Computed values

## amorphous InGaZnO4 of low density (5.24 g/cm³), Ga atom (bonded to 3 O and 1 H; to 4 O without the defect; 1.80 Å from the defect) at an O vacancy holding one H (charge +1; as H on metal; the missing O was bonded to 2 Ga and 1 Zn; nearest metals Ga at 1.8 Å, Ga at 1.9 Å, Zn at 2.6 Å, Zn at 3.0 Å and Zn at 3.2 Å)
HSE06 on r2SCAN geometries results
remark: such values missed their lab check; a learned potential made the glass
quadrupole coupling C_Q of ⁷¹Ga: 35.7 MHz